Calculations on the (10-10) facet of niobium palladium silicide (NbPdSi) (P-62m) (film 9.2 angstroms in thickness) with hybrid DFT (HSE06) yield a computed E_g of 0.00 eV. Calculations on ordered W0.6Mo0.4S1.2Se0.8 (Cm) with r2SCAN+D3(BJ) yield an average interlayer distance d of 6.346 Å. Calculations on the (10-10) facet of silver selenide (Ag5Se) (P-62m) (film 4.4 angstroms in thickness) with DFT-PBEsol yield an E_surf of 1.08 J/m². With DFT-PBEsol, we obtain for Sc4Rh5In intermetallic (P4/mmm) a lowest ω_opt(Γ) (< 0 if imaginary) of 55.98 cm^-1. With r2SCAN+SOC, we obtain for the (001) facet of calcium lanthanum nitride (CaLa4N4) (I4/m) (film 10.5 angstroms in thickness) (remark: doubtful: it includes the strain energy of another functional's geometry) an E_surf of 0.49 J/m². With MACE-MPA-0 (machine-learned potential), we obtain for YbScBi4O8I2 (I4/mmm) a formation energy per atom of -1.89 eV per atom. With hybrid DFT (HSE06), we obtain for SnGe2Si3N8 (Cc) a CBM effective mass of 0.36 m_0. Calculations on the (110) facet of TiPd2Zn3 intermetallic (P4mm) (film 6.7 angstroms in thickness) with DFT (LDA) yield a magnetization M of 0.00 μB/atom. With hybrid DFT (HSE06), we obtain for ordered FrNa0.75Li0.25Te (I-42m) a formation energy per atom of -1.10 eV per atom. Calculations on a Ge-for-Au substitution (Ge_Au) in A15 Ta3Au (Pm-3n) (substituted fraction x = 1/8) with DFT (r2SCAN) yield a cell length a of 5.208 Å, an average distance from the dopant site to its 12 nearest neighbors of 2.836 Å and a change in cell volume per atom of -0.460 %. Calculations on the (010) facet of vanadium hafnium niobium carbide (VHf3NbC5) (Imm2) (film 9.0 angstroms in thickness) with DFT-PBEsol yield an E_surf of 1.67 J/m². With DFT (LDA), we obtain for a sheet of Sb2STe2 (R-3m) (1-layer slab) an ionisation energy of 5.11 eV. With DFT (r2SCAN), we obtain for a Zn-for-Al substitution (Zn_Al) (5-fold site) in LaPdAgAl2 intermetallic (Cmme) (substituted fraction x = 1/12) a density of states within about 0.4 eV of the Fermi energy of 0.613 states/eV per atom. Calculations on a neutral La-on-Ca antisite in CaLa4Te5 (I4/mmm) (50-atom cell, from the pure elements) with DFT-PBEsol yield an energy of formation of 0.08 eV. With DFT (LDA), we obtain for a neutral Au interstitial in Ca2Pt3AuGe4 (P-4m2) (30-atom cell) a density of states within about 0.4 eV of the Fermi energy of 0.419 states/eV per atom. With r2SCAN+SOC, we obtain for an As-for-Sn substitution (As_Sn) (8-fold site) in yttrium scandium tin oxide (Y2Sc4Sn3O2) (I4/mmm) (substituted fraction x = 1/9) (remark: doubtful: it includes the strain energy of another functional's geometry) a substitution energy E_sub of -1.37 eV.